SCAN run on Hf₄TiMoSi₄ (P4/m) finished: average DOS within approximately ±0.4 eV of the Fermi level = 0.497 states/eV per atom
DFT-HSE06 run on škáchaite (CaCoC₂O₆) finished: computed max. energy gap near E_F = 4.479 eV, computed energy gap between occupied and unoccupied states = 4.479 eV, maximum local spin moment = 2.724 μB
DFT-HSE06 run on YPt₄Ge (Pmma) finished: average DOS within approximately ±0.4 eV of the Fermi level = 0.257 states/eV per atom
optB86b-vdW run on Li2SnI4 (C2/m) finished: computed VBM–CBM gap = 1.88 eV
DFT-r2SCAN run on In2Ga2P3As (P3m1), (11-20) surface, 8.0 Å film finished: ionization potential (IP) = 5.52 eV
DFT-HSE06 run on Sr2Au3ZnGa4 (P-4m2), neutral Sr vacancy, 40-atom cell, from the pure elements (remark: doubtful: it includes the strain energy of another functional's geometry) finished: formation energy = 3.37 eV
DFT-PBEsol run on IrIn3 (Cmcm) finished: average DOS within approximately ±0.4 eV of the Fermi level = 0.390 states/eV per atom
DFT (LDA) run on Ti₂₃SbAl₈C₁₆ (P3m1) finished: average DOS within approximately ±0.4 eV of the Fermi level = 0.351 states/eV per atom
mBEEF run on alpha-TiAu, Ag_Au, 12.5% Ag substitution finished: average DOS within approximately ±0.4 eV of the Fermi level = 0.545 states/eV per atom
MACE-MPA-0 (machine-learned potential) run on MoCr₄ (I4/m) (remark: without LO-TO splitting) finished: highest Γ-point phonon frequency = 311 cm⁻¹
WC run on VSn₂, (0001)-oriented slab, around 7 angstroms thick, outermost tin swapped out for germanium finished: average DOS within approximately ±0.2 eV of the Fermi level = 1.064 states/eV per atom, spin polarisation in the vicinity of the Fermi level = 36.87 %, maximum local spin moment = 2.611 μB
HISS run on MgLa12In3 (P4/mmm) finished: average DOS within approximately ±0.4 eV of the Fermi level = 1.049 states/eV per atom
DFT-r2SCAN run on Ti4GaN2 (Cmcm), Al substituting for Ga, 1 in 6 finished: substitution energy E_sub = 0.61 eV
DFT-PBEsol run on Au₆Cu₃Ga₂ (P1̄) finished: average DOS within approximately ±0.4 eV of the Fermi level = 0.292 states/eV per atom
MACE-MPA-0 (machine-learned potential) run on Sc5Ge3 (P63/mcm), Ti substituting for Sc (8-fold site), 1 in 20 finished: substitution energy E_sub = 0.34 eV
DFT-r2SCAN run on Zn3Se2Te (P3m1), Br substituting for Se (site 1 of 2), 1 in 8 finished: computed max. energy gap near E_F = 0.914 eV, computed energy gap between occupied and unoccupied states = 0.000 eV
r²SCANh run on Ga₃Al₃AsSb₅ (P3m1) finished: computed max. energy gap near E_F = 1.074 eV, computed energy gap between occupied and unoccupied states = 1.074 eV
DFT-PBEsol run on Y₃Ru₂Zn(110) slab (P4/mmm), 7.2 Å slab finished: γ_surf = 1.50 J/m^2
r²SCAN+D3(BJ)-ATM run on ZrS2 (R-3m), sheet, 1 layer finished: cleavage energy = 0.24 J/m^2
DFT-PBEsol run on CrNbCN (P4/mmm), neutral O interstitial, 32-atom cell finished: maximum atomic displacement in the host lattice = 0.495 Å
DFT-HSE06 run on V3RuRh4 (Amm2) (remark: doubtful: the cells may be in different spin or electronic states, so their differences needn't come from the stated change) finished: average DOS within approximately ±0.4 eV of the Fermi level = 0.595 states/eV per atom
DD-r²SCANH run on NaLi2InF6 (R3), neutral Li vacancy (site 2 of 2), 40-atom cell finished: computed energy gap between occupied and unoccupied states = 0.000 eV, total magnetization of the cell = 1 μB, maximum local spin moment = 0.164 μB
HSEsol run on Cs₂NaCrF₆(110) slab (Fm3̄m), 9.2 Å slab finished: maximum local spin moment = 2.583 μB
M06-SX run on Ti3VO8 (P2/m), S substituting for O (site 4 of 4), 1 in 32 finished: computed max. energy gap near E_F = 2.673 eV, computed energy gap between occupied and unoccupied states = 2.673 eV, total magnetization of the cell = 4 μB, maximum local spin moment = 1.056 μB
DFT-PBEsol run on FeSi, (110) film, about 14 Å thick, with Ru for the outermost Fe finished: mean nearest-neighbour distance = 2.349 Å, thickness d from the bottommost to the topmost atom = 12.04 Å, nearest-neighbour distance from a substitution site to the rest of the slab = 2.376 Å
DFT-PBEsol run on Rh₃Co (P6₃/mmc), V_Co×, calculated in a cell of 24 atoms finished: average DOS within approximately ±0.4 eV of the Fermi level = 1.422 states/eV per atom, spin polarisation in the vicinity of the Fermi level = 6.68 %, total magnetization of the cell = 15.45 μB, maximum local spin moment = 1.919 μB
DFT (LDA) run on SnBr₂ (tin(II) bromide) (P6₃/m), (101̄1) facet, 8.1 Å slab finished: electron affinity = 3.72 eV
DFT-HSE06 run on MoSSe, sheet finished: computed max. energy gap near E_F = 2.056 eV, computed energy gap between occupied and unoccupied states = 2.056 eV
DFT-r2SCAN run on Ge₇C (Imm2), V_Ge× (site 1 of 7), calculated in a cell of 32 atoms finished: maximum atomic displacement in the host lattice = 0.408 Å
DFT-PBEsol run on Sr₂PtNi₃Ge₄ (P4̄m2), V_Ge× (site 2 of 3), relative to the pure elements, supercell of 30 atoms (remark: doubtful) finished: formation energy = 2.14 eV
TASK run on Ba₅P₄ (Cmce), La_Ba (14-fold site), 1 out of 20 finished: total magnetization of the cell = 1 μB, maximum local spin moment = 0.146 μB
DFT-PBEsol run on Ti₂CuAl (P3m1), V_Ti× (site 4 of 4), calculated in a cell of 32 atoms finished: average DOS within approximately ±0.4 eV of the Fermi level = 0.873 states/eV per atom